When a metal with a share of the trapped electrons at interstitial H (charge -1; with two electrons trapped on metals) in non-crystalline In–Ga–Zn oxide with [In]:[Ga]:[Zn] = 2:1:1 is calculated with r2SCAN ΔSCF (remark: not checked against measurements; a learned potential made the glass; some sites may ionize in a larger cell; some sites aren't minima in HSE06; most sites include a lasting rearrangement of the glass; most sites are probably less stable than at charge +1), the 1σ width of the Ga 2p core-level shift (CLS) distribution for the 5 sites where that species is Ga is 0.27 eV.

We ran r²SCAN on N on O's site in amorphous In-Ga-Zn oxide (In:Ga:Zn = 10:1:1) (at an O site originally bonded to In at 2.07 Å, In at 2.10 Å, In at 2.16 Å) (remark: a learned potential made the glass; not checked against measurements, and a related check on crystals missed; a single hole may be bound too weakly; one site in one model; in a larger cell the conduction band may take its electrons) and found that its effective correlation energy U is 1.33 eV.

When the aqueous cleavage of the Si-O bond of Si(OH)2-O in the ring Si(OH)2O(SiH2O)4 (a cluster model of SiO2) by H3PO4 (3 further explicit waters, etchant at 1 mol/L, associative path) is calculated with LC-ωPBE-D3(BJ)/SMD//B3LYP-D4 (remark: this method missed its lab check), the G(reactant complex) − G(separated reactants) at 25 °C is 4.2 kJ/mol, the free-energy difference at 25 °C (first intermediate, an adduct, minus separated reactants) is 48.3 kJ/mol, the free energy of the hydrogen-transfer transition state TS2 with respect to the isolated reactants at 25 °C is 59.7 kJ/mol, the ΔG(IM2) relative to isolated reactants (adduct, T = 25 °C) is 57.9 kJ/mol, the free energy of the third transition state (Si-O bond breaking) with respect to the isolated reactants at 25 °C is 63.3 kJ/mol and the G(product complex) − G(separated reactants) at 25 °C is 16.3 kJ/mol.

When a surface O atom (bonded to 3 Al; 3.3 Å below the adsorbate-free surface's top heavy atom) beside intact adsorbed AlMe2(OiPr) on amorphous Al2O3 with a surface OH density of 7.2 nm⁻² (coverage 0.90 per nm²) is calculated with PBEsol ΔSCF on r2SCAN+rVV10 geometries (remark: its lab check passed, but had no case like this; one small patch, and a learned potential made the glass; the surface is metastable, as it has a lower form; a bond of the surface opens), the O 1s XPS binding energy referred to the vacuum level of the surface before adsorption and calibrated to a single measured peak is 536.81 eV and the O 1s CLS relative to the substrate component is 0.77 eV.

When the reaction Si-O + H2S → Si-SH + H-O of one molecule with one Si-O bond in organosilicate glass (SiCOH) with CH3/Si = 2/3 (Si27C18O45H54 model) (at one 1.64 Å bond picked for a low product, with the attacked Si bonded to 3 O and 1 C, and the leaving O to 2 Si at an angle of 134° to the bond) is calculated with r2SCAN+rVV10 (remark: this method missed its lab check on reaction energies; the glass is a bond-switching model; includes a lasting rearrangement of the glass), the ΔrG at 25 °C and gas partial pressures of 1 bar each is 0.76 eV, the ΔrG at 400 °C and gas partial pressures of 1 bar each is 1.34 eV and the ΔrG at 900 °C and gas partial pressures of 1 bar each is 2.06 eV.

We ran r2SCAN molecular dynamics on the recoil ejection of N from the surface of clean ZrN(100) (kick along the outward normal to the N atom, which has 5 N-Zr bonds to the surface and is outermost, 0.84 nm² cell at 0 K) (remark: not checked against measurements) and found that its estimated outward kinetic energy Ek retained by the nitrogen atom after ejection by a recoil of 9.272 eV is 0.13 eV and its estimated outward kinetic energy Ek retained by the nitrogen atom after ejection by a recoil of 12.03 eV is 3.25 eV.

We ran r2SCAN+rVV10 on one HF molecule in amorphous sp²-bonded BN (at one cell's bottleneck, in a ring of 9 B and 9 N atoms, centred 2.15 Å from the nearest atom of the undisturbed glass, closest contact H to N 1.45 Å) (remark: the glass is a bond-switching model; for the intact gas, which may also react with the glass) and found that its length of the jump through the saddle point is 3.4 Å, its Δr_max of the glass atoms (initial to final state of the jump) is 0.3 Å, its activation energy for that single hop out of the shallower well (coarser computational settings) is 0.43 eV and its single-hop migration barrier from the deeper site (coarser settings) is 0.46 eV.

We ran optB88-vdW//rev-vdW-DF2 on dmbd adsorbed on Ru(10-11) (dmbd: 2,3-dimethylbutadiene) (remark: the same calculation in rev-vdW-DF2 missed its lab check on binding energies) and found that its harmonic free energy of adsorption at 10 Pa and 200 °C is -1.24 eV, its harmonic free energy of adsorption at 10 Pa and 300 °C is -0.95 eV and its harmonic free energy of adsorption at 10 Pa and 400 °C is -0.66 eV.

When a Ga atom (neighbours O at 1.83, 1.85, 1.86 and 1.92 Å; nearest metal Zn at 3.08 Å; 4.72 Å from the defect) at an O vacancy (charge +1; the missing O was bonded to 2 In and 1 Ga; nearest metals In at 1.6 Å, In at 2.3 Å, Ga at 2.8 Å, Zn at 3.3 Å and Ga at 3.4 Å) in non-crystalline In–Ga–Zn oxide with [In]:[Ga]:[Zn] = 1:3:2 is calculated with HSE06 on r2SCAN geometries (remark: a learned potential made the glass; this form is never the stable one in HSE06), the s-orbital spin population in the atom's PAW sphere is 0.002 electrons, the p component of the local spin magnetization in the PAW sphere is 0.002 electrons and the d contribution to the atomic spin moment inside the PAW sphere is 0.001 electrons.

When hexagonal GaPdHf (space group P-62c) (r2SCAN structure) is calculated with r²SCAN, the specific Sharvin conductance, (0001) plane is 0.311 ×10¹⁵ S/m², the specific Sharvin conductance, (10-10) plane is 0.0976 ×10¹⁵ S/m², the specific Sharvin conductance, (11-20) plane is 0.101 ×10¹⁵ S/m² and the specific Sharvin conductance, (10-11) plane is 0.221 ×10¹⁵ S/m².

We ran r2SCAN+rVV10 on a vacuum-separated Hf0.5Zr0.5O2 (111) slab containing 5 cation planes and constructed from the non-centrosymmetric orthorhombic structure (space group Pca2_1) (polar axis c, Hf and Zr in alternate planes, with 1 × (O replaced by 2 Cl) on each face per 45 Å² cell) (remark: not checked against measurements; it may have no barrier to the lower form; only metastable) and found that its cation layer 1–2 spacing change vs. bulk (layer 1 at the positive polar face) is 1.0 %, its cation layer 2–3 spacing change vs. bulk (layer 1 at the positive polar face) is 0.5 %, its cation layer 3–4 spacing change vs. bulk (layer 1 at the positive polar face) is 0.9 % and its cation layer 4–5 spacing change vs. bulk (layer 1 at the positive polar face) is 1.2 %.

We ran binary-encounter-Bethe (BEB) theory on Hartree-Fock orbitals with an ωB97M-V threshold on gaseous SbMe2(NHMe) (name: dimethyl(methylamido)antimony) (remark: not checked against measurements) and found that its maximum total EI cross section is 15.8 Å² and its electron energy at the ionization cross section maximum is 68 eV.

We ran r²SCAN on a Ga atom (bonded to 4 O; 3.02 Å from the defect) at interstitial H (charge -1; as H on metal; nearest metals Ga at 1.5 Å, Ga at 2.9 Å, Ga at 2.9 Å, Ga at 3.0 Å and Ga at 3.0 Å) in amorphous Ga2O3 (remark: such values missed their lab check; a learned potential made the glass; usually not the lowest form at this charge; includes a lasting rearrangement of the glass; the sign means little, as η is near 1) and found that its ⁷¹Ga C_Q is 8.7 MHz and its asymmetry parameter η of the electric field gradient tensor is 0.94.

We ran ωB97M-V//ωB97X-D3(BJ) on the CF3CF2CO + F⁺ + 2e⁻ channel in the electron ionization of gas-phase C2F5COF (parent molecule: pentafluoropropionyl fluoride) and found that its thermochemical threshold Eth(0 K) is 22.50 eV.

We ran RPA@PBEsol//r2SCAN+rVV10 on the reaction HCl(g) → HCl(surface, split or whole) on hydroxylated wurtzite ZnO(0001) with 5.6 bridging OH per nm², plus 1.8 HCl per nm² adsorbed on it (1.08 nm² cell) (remark: not checked against measurements; a rebuilt layer, which a real surface needn't reach; the polar slab has an unscreened field) and found that its mean differential reaction energy over the range from zero to this coverage is -2.17 eV.

We ran RPBE//rev-vdW-DF2 on BBB(a) → B2(a) + B(a) on the Ir(111) facet and found that its activation energy from the adsorbed reactant is 0.69 eV.